DFT results

Crystal  Space group  System  Functional  Remark  Formation energy E_f [eV]
WTa6C7  P-1  neutral C vacancy defect (Vac(C)) (site 2 of 4), 42-atom cell, chemical potentials of the pure elements  DFT (PBEsol)  doubtful: it relaxed to a cell whose proportions differ from the given one's by over 8%  0.57